{"compound": "NH4VBr3", "space_group": "P63", "method": "r²SCAN+U+rVV10 shifted to the HSE06 gap", "refractive index perpendicular to the c axis at 589 nm": 1.85, "refractive index along the c axis at 589 nm": 1.88}